First-principles data

compound & space group & system & method & remark & result \\
\hline
NbNaS$_2$ & P6$_3$/mmc & (0001) plane strained biaxially by -2.25%, remaining dimensions unchanged & DFT (PBE) & - & strain energy E$_s$ 13.61 meV/atom; half-trace of the in-plane stress tensor (compression negative) -5.332 GPa \\
BeBr2 & Ibam & +3% uniaxial strain along [001] & PBE+D3(BJ) & - & strain energy E$_s$ 3.343 meV/atom; uniaxial stress (tension positive) 1.452 GPa \\
γ-VLi$_3$O$_4$ & - & uniaxial [001] strain of -3% & PET-OMAD-S+D3(BJ) (machine-learned potential) & - & strain energy E$_s$ 1.009 meV/atom; uniaxial stress (tension positive) -0.944 GPa \\
ordered Sc$_{0.5}$In$_{0.5}$N & R$\bar{3}$m & (0001) biaxial strain, ε = -1% & DFT (PBEsol) & - & strain energy E$_s$ 3.538 meV/atom; half-trace of the in-plane stress tensor (compression negative) -4.576 GPa \\
CuI & P4/nmm & +1% uniaxial strain along [110] & r²SCAN+rVV10 & - & strain energy E$_s$ -0.020 meV/atom; uniaxial stress (tension positive) -0.042 GPa \\
Cs3RbPt2Cl12 & P-4m2, #115 & +6.75% [001]/[100] shear strain & PET-MAD-S 1.6 (machine-learned potential) & - & strain energy E$_s$ 3.752 meV/atom; shearing stress (τ) 0.577 GPa \\
ordered Na$_{0.5}$Li$_{0.5}$NbO$_3$ & R3 & (0001) plane strained biaxially by -3.6%, remaining dimensions unchanged & PET-OMat-S (machine-learned potential) & - & strain energy E$_s$ 23.40 meV/atom; half-trace of the in-plane stress tensor (compression negative) -9.746 GPa \\
Ge9Si & R3m & -3.6% biaxial strain in the (0001) plane, other dimensions held & DFT (PBEsol) & - & strain energy E$_s$ 36.40 meV/atom; half-trace of the in-plane stress tensor (compression negative) -7.863 GPa \\
Pb$_4$As & I4/mmm & shear strain of +1.5% between the [100] and [001] directions & SevenNet-0 (machine-learned potential) & - & strain energy E$_s$ 0.160 meV/atom; shearing stress (τ) 0.116 GPa \\
AlGaO$_3$ & R3c & (0001) biaxial strain, ε = +1% & PET-MAD-S 1.6 (machine-learned potential) & - & strain energy E$_s$ 3.030 meV/atom; half-trace of the in-plane stress tensor (compression negative) 5.235 GPa \\
ordered Ga$_{0.125}$Al$_{0.875}$As & P$\bar{4}$m2 & (001) plane strained biaxially by +3%, remaining dimensions unchanged & DFT (r2SCAN) & - & strain energy E$_s$ 20.69 meV/atom; half-trace of the in-plane stress tensor (compression negative) 4.537 GPa \\
Ni$_4$CoSi$_{10}$ & I4/mmm & (001) biaxial strain, ε = -0.5% & GFN1-xTB (tight binding) & - & strain energy E$_s$ 0.265 meV/atom; half-trace of the in-plane stress tensor (compression negative) -0.218 GPa \\
ferroelectric orthorhombic ZrO$_2$ & - & uniaxial [001] strain of +1.2% & DFT (PBEsol) & - & strain energy E$_s$ 1.467 meV/atom; uniaxial stress (tension positive) 3.741 GPa \\
AlInO$_3$ & R3c & +2% axial strain along [1$\bar{1}$00] at fixed cross-section & SevenNet-0 (machine-learned potential) & - & strain energy E$_s$ 4.125 meV/atom; uniaxial stress (tension positive) 6.125 GPa \\
MnBi2Te4 & - & sheet, +6% biaxial strain in its plane & SevenNet-l3i5 (machine-learned potential) & - & strain energy E$_s$ 31.81 meV/atom; average in-plane stress (tensile positive) 3.479 N/m \\
Al5P4As & Imm2 & -3% uniaxial strain along [100], other dimensions held & GFN1-xTB (tight binding) & - & strain energy E$_s$ 8.060 meV/atom; uniaxial stress (tension positive) -4.144 GPa \\
Mg$_2$SiSe$_6$S & - & two-dimensional structure, isotropic in-plane strain of -0.75% & PET-OMat-S (machine-learned potential) & doubtful: the cells may differ in a second way, such as a distortion that only some of them made, so their differences needn't come from the stated change & strain energy E$_s$ 26.23 meV/atom; average in-plane stress (tensile positive) 1.981 N/m \\
NiCoSi$_4$ & R$\bar{3}$m & +3% axial strain along [0001] at fixed cross-section & GFN1-xTB (tight binding) & - & strain energy E$_s$ 6.888 meV/atom; uniaxial stress (tension positive) 4.601 GPa \\
Si5Ge3 & P-43m & +2.4% biaxial strain in the (111) plane, other dimensions held & Tersoff (force field) & - & strain energy E$_s$ 16.01 meV/atom; half-trace of the in-plane stress tensor (compression negative) 4.842 GPa \\
ordered CoGe$_{0.25}$Si$_{0.75}$ & R3 & +1.5% axial strain along [0001] at fixed cross-section & GFN1-xTB (tight binding) & - & strain energy E$_s$ 1.986 meV/atom; uniaxial stress (tension positive) 3.642 GPa \\
SnK$_2$Te$_3$ & Cmce & (010) plane strained biaxially by -2.25%, remaining dimensions unchanged & DFT (PBE) & - & strain energy E$_s$ 5.157 meV/atom; half-trace of the in-plane stress tensor (compression negative) -0.933 GPa \\
ordered Sc$_{0.25}$Al$_{0.75}$N & Cm & (100) biaxial strain, ε = -1% & PET-OMat-S (machine-learned potential) & - & strain energy E$_s$ 2.254 meV/atom; half-trace of the in-plane stress tensor (compression negative) -3.244 GPa \\
2H-SnS$_2$ & P$\bar{3}$m1 & uniaxial [1$\bar{1}$00] strain of -1% & r²SCAN+D3(BJ) & - & strain energy E$_s$ 0.942 meV/atom; uniaxial stress (tension positive) -1.286 GPa \\
ordered Hf$_{0.25}$Ti$_{0.75}$Si$_2$ & C222 & (001) plane strained biaxially by -3.6%, remaining dimensions unchanged & PET-MAD-S 1.6 (machine-learned potential) & - & strain energy E$_s$ 52.12 meV/atom; half-trace of the in-plane stress tensor (compression negative) -17.84 GPa \\